Simulation summary

[DFT-r2SCAN] BaIrSnGe2 (I4mm): average QTAIM atomic volume of Ba = 24.9 Å3, average QTAIM atomic volume of Ir = 24.9 Å3, average QTAIM atomic volume of Sn = 24.9 Å3, average QTAIM atomic volume of Ge = 20.2 Å3
[r²SCAN+U+rVV10] CsMn2InCl6 (C2/c): mean Bader effective charge Q_B of Cs = 0.87 e, mean Bader effective charge Q_B of Mn = 1.41 e, mean Bader effective charge Q_B of In = 0.79 e, mean Bader effective charge Q_B of Cl = -0.75 e